Computed values

- α-quartz silica, defect pair of lithium at an interstitial site and a magnesium atom occupying a silicon lattice site (Li_i–Mg_Si), μ_tot(q = +1) = 2 μB, μ_tot(q = 0) = 1 μB: DD-r2SCAN (remark: the spin is unsure) total mass-weighted distortion ΔQ (+1/0) 2.09 amu^½ Å, largest atom displacement on changing charge state, +1/0 0.17 Å
- amorphous indium-gallium oxide (1:2 In:Ga), O atom (bonded to 2 In and 1 Ga; 3.12 Å from the defect) at an O vacancy (charge +2; the missing O was bonded to 2 In and 1 Ga; nearest metals Ga at 2.1 Å, In at 2.2 Å, In at 2.4 Å, Ga at 2.9 Å and Ga at 3.4 Å): LAK on r2SCAN geometries (remark: such values missed their lab check; a learned potential made the glass) C_Q(¹⁷O) 3.82 MHz